Simulation summary

r2SCAN gives Sc3B4Br in P-6m2 a ΔHf of -0.95 eV per atom. r2SCAN predicts that Sr3AsN in Pnma has a ΔHf of -1.10 eV per atom. r2SCAN predicts that ZnRe6Mo2W3Hf6 in C2 has a ΔHf of -0.29 eV per atom. r2SCAN predicts that W4Co2O11Te2 in I4/mmm has a ΔHf of -1.77 eV per atom. r2SCAN predicts that PrCuGe3 in Cmmm has a ΔHf of -0.46 eV per atom. r2SCAN+rVV10 predicts that Li2Sr3CuAs3 in Cmcm has a ΔHf of -1.11 eV per atom. PBEsol predicts that Zr6Sc6Sr2BaSb6S3 in Immm has a ΔHf of -1.11 eV per atom. r2SCAN+U+rVV10 gives Co9Ti3Si16B2O50 in P1 a ΔHf of -2.55 eV per atom. r2SCAN+rVV10 gives AgKSe in P6_3/mmc a ΔHf of -0.80 eV per atom. HSEsol predicts that Zn15Mg16KTe31Br in Cm has a ΔHf of -0.80 eV per atom. r2SCAN gives LiB2PN4 in I-42m a ΔHf of -0.85 eV per atom. r2SCAN gives YGeSb2 in Cmcm a ΔHf of -0.48 eV per atom. r2SCAN+rVV10 predicts that Hf3CoCu5 in P-62m has a ΔHf of -0.10 eV per atom. r2SCAN predicts that TaAu2CuS4 in P-42m has a ΔHf of -0.51 eV per atom. r2SCAN gives CaTi4SnGe2O12 in Pmmn a ΔHf of -2.66 eV per atom. r2SCAN predicts that AlCu5PtRbAs2 in P3m1 has a ΔHf of -0.28 eV per atom.